[r2SCAN] Cs3AlO3 (P21/c), at 300 K: κL along a = 0.58 W/(m·K), b-axis lattice thermal conductivity = 0.41 W/(m·K), phonon thermal conductivity parallel to c = 0.60 W/(m·K)